Simulation summary

Task: estimate the r2SCAN result for AlGa₄BAs₆ [No. 156] (biaxially strained by +1% in the (112̄0) plane).
Answer: energy relative to the unstrained structure 2.280 meV per atom and average in-plane stress (tensile positive) 1.677 GPa

Q: What does PET-OMat-S (machine-learned potential) give for iridium dioxide [No. 205] (biaxially strained by +3% in the (001) plane)?
A: The energy relative to the unstrained structure is 24.80 meV per atom and the average in-plane stress (tensile positive) is 13.14 GPa.

Task: estimate the PET-OMat-S (machine-learned potential) result for Ta₄Ca₃NaN₈ [No. 166] (uniaxial strain ∥ [112̄0]: +1.5%).
Answer: energy relative to the unstrained structure 2.868 meV per atom and uniaxial normal stress (compression negative) 5.028 GPa

Q: What does HSE06 give for Fe13Ge3 [Pm-3m] (+3% uniaxial strain along [111]) (remark: doubtful)?
A: The energy relative to the unstrained structure is 2.990 meV per atom and the uniaxial normal stress (compression negative) is 2.752 GPa.

Q: What does rVV10 give for C₆H₉N₃S₂ [No. 4] (biaxially strained by -1.5% in the (001) plane)?
A: The energy relative to the unstrained structure is 0.221 meV per atom and the average in-plane stress (tensile positive) is -0.249 GPa.

Q: What does optPBE-vdW give for paraelectric barium monoaluminate ((0001)-plane biaxial strain: +2.4%, cell clamped out of plane)?
A: The energy relative to the unstrained structure is 9.888 meV per atom and the average in-plane stress (tensile positive) is 4.384 GPa.

Q: What does r2SCAN give for CaNb2S6 [C2/m] (-3% uniaxial strain along [100], other dimensions held)?
A: The energy relative to the unstrained structure is 5.787 meV per atom and the uniaxial normal stress (compression negative) is -2.312 GPa.

Q: What does r2SCAN give for CeCoGeH [P4/nmm] (-2.4% biaxial strain in the (110) plane)?
A: The energy relative to the unstrained structure is 12.56 meV per atom and the average in-plane stress (tensile positive) is -5.543 GPa.

Q: What does MACE-MPA-0 (machine-learned potential) give for NiCo₂TiSi₅ [No. 156] (uniaxial strain ∥ [112̄0]: -0.8%)?
A: The energy relative to the unstrained structure is 0.445 meV per atom and the uniaxial normal stress (compression negative) is -1.300 GPa.

Q: What does PET-OMat-S+D3(BJ) (machine-learned potential) give for H₅NCl₂ [No. 44] (under +3.6% shear between [010] and [001])?
A: The energy relative to the unstrained structure is 0.114 meV per atom and the shear stress is 0.073 GPa.

Q: What does vdW-DF-C09 give for NiKO₆I [No. 149] (uniaxial strain ∥ [0001]: -1.2%)?
A: The energy relative to the unstrained structure is 0.382 meV per atom and the uniaxial normal stress (compression negative) is -0.564 GPa.

Task: estimate the CHGNet 0.3.0 (machine-learned potential) result for Bi₅Ta₃In [No. 191] (biaxially strained by -3% in the (101̄0) plane).
Answer: energy relative to the unstrained structure 7.453 meV per atom and average in-plane stress (tensile positive) -1.492 GPa